At the r2SCAN meta-GGA level, MoLu3O6 (space group No. 148) (remark: doubtful: it includes the strain energy of another functional's geometry) shows a formation energy of -3.26 eV per atom.

At the DD-r2SCANH+SOC level, Ba3As2O8 (space group No. 166) (in the unit cell of Ba3V2O8) shows a computed smallest direct gap of 8.182 eV.

At the HSE06 hybrid DFT level, AlPt2Ti (space group No. 225) shows a density of states within about 0.2 eV of the Fermi level of 0.584 states/eV per atom and a mean Fermi velocity of 5.381 10⁵ m/s.

At the r2SCAN meta-GGA level, BiCd2ScO6 (space group No. 146) (in the unit cell of ScZn2BiO6) (remark: without LO-TO splitting) shows a highest zone-center phonon of 777 cm⁻¹.

At the r2SCAN meta-GGA level, ordered MnS0.75Se0.25 (space group No. 8) (in the unit cell of Cd4S3Se) shows a largest spin moment on one atom of 4.594 μB.

According to MACE-MPA-0 (machine-learned potential), AlGaZn3O6 (space group No. 160) has a bulk modulus of 159 GPa.

According to HISS, quaternary Heusler SnNiCoMn has a volume of 14.2 Å³ per atom.

At the HSE06 hybrid DFT level, ordered Be2Zn0.5Cd0.5Se3 (space group No. 1) shows a computed band gap of 3.48 eV.

At the vdW-DF-cx level, beta-CdAg2I4 (space group No. 121) ((100) biaxial strain, ε = +2.4%) shows a volume of 35.3 Å³ per atom.

According to OFR2, Zr2CO (space group R3m) has a density of states within about 0.2 eV of the Fermi level of 0.153 states/eV per atom and a mean Fermi velocity of 3.923 10⁵ m/s.

According to r2SCAN meta-GGA, MnTiBa2O6 (space group No. 225) (remark: not the ground state; without LO-TO splitting) has a highest zone-center phonon of 712 cm⁻¹.

According to HSE06 hybrid DFT, Al5As2Bi3 (space group No. 160) has a computed band gap of 0.32 eV.